DFT results

PBE+D3(BJ) run on SbBiSeTe2, sheet, two layers, parallel, Te over Te finished: lattice constant a = 4.213 Å, mean distance to the nearest neighbour = 3.010 Å, height between the outermost atoms = 18.12 Å, spacing of the two layers' centres = 10.93 Å
rev-vdW-DF2 run on Si3H, 2D form, two layers, turned 180°, H over a hollow finished: lattice constant a = 3.850 Å, height between the outermost atoms = 21.36 Å, spacing of the two layers' centres = 11.26 Å